We ran r²SCAN+rVV10 on cubic strontium fluoride (110)/γ-Ca2GeO4 (100), lattice match 2 and found that its W_sep is 0.780 J/m2, its shortest nearest-neighbor distance across the interface is 2.28 angstrom and its interface dipole (ID) is -0.0438 eV.
We ran r²SCAN+rVV10 on orthorhombic Ta3S2 (010)/cubic lithium bromide (100) (remark: this method failed a lab check: work of separation) and found that its W_sep is 0.209 J/m2.
We ran HSE06 with spin–orbit coupling on the Al0.9375Ga0.0625As0.875Sb0.125–InGaP (In content 50%) heterointerface on a (001) GaAs substrate and found that its ΔE_c (In0.5Ga0.5P relative to Al0.9375Ga0.0625As0.875Sb0.125) is 0.0756 eV, its ΔE_v (Al0.9375Ga0.0625As0.875Sb0.125 relative to In0.5Ga0.5P) is 0.241 eV, its calculated bandgap of Al0.9375Ga0.0625As0.875Sb0.125 is 1.62 eV and its calculated bandgap of In0.5Ga0.5P is 1.94 eV.
When P63/mmc PtSn(10-10) on Fm-3m LiF(100) is calculated with r²SCAN+rVV10 (remark: this method failed a lab check: work of separation), the W_sep is 0.261 J/m2.
When the monoclinic gallium(III) sulfide (010)/rhombohedral copper indium oxide (11-20) heterointerface is calculated with r²SCAN+rVV10 with HSE06 band edges, the ΔE_v (Ga2S3 relative to CuInO2) is 0.0894 eV and the ΔE_c (Ga2S3 relative to CuInO2) is 1.38 eV.
When orthorhombic iron monoboride (001)/fcc copper (100) is calculated with r²SCAN+rVV10, the W_sep is 3.43 J/m2, the shortest nearest-neighbor distance across the interface is 2.03 angstrom and the work function difference (FeB minus Cu) is 0.169 eV.
When the tetragonal bismuth oxybromide (001)/rhombohedral NaInS2 (10-14) heterointerface is calculated with r²SCAN+rVV10 with HSE06 band edges, the ΔE_v (BiOBr relative to NaInS2) is -2.02 eV and the ΔE_c (BiOBr relative to NaInS2) is -2.02 eV.
When 3C-Ag (111)/hexagonal lithium phosphide (10-10) is calculated with r²SCAN+rVV10 with HSE06 band edges (remark: this method failed a lab check: a barrier's change between two metals on one substrate), the Φ_Bn is 0.131 eV and the Φ_Bp is 1.15 eV.
When MAX-phase Zr2InN (0001)/rhombohedral boron subphosphide (0001) is calculated with r²SCAN+rVV10 with HSE06 band edges (remark: this method failed a lab check: a barrier's change between two metals on one substrate), the Φ_Bn is 1.04 eV and the Φ_Bp is 2.17 eV.
We ran r2SCAN meta-GGA on W3ReC4 (P-6m2, No. 187) and found that its bulk modulus B is 414 GPa.
When the Rh3Al–a-HfO2 interface is calculated with r2SCAN meta-GGA (remark: a learned potential made the glass; this method failed a lab check: effective work function on HfO₂), the eWF is 4.52 eV.
When Fm-3m CaF2(111) on I41/a CaWO4(112) is calculated with r²SCAN+rVV10, the W_sep is 0.840 J/m2, the shortest nearest-neighbor distance across the interface is 2.19 angstrom and the interface dipole (ID) is 0.170 eV.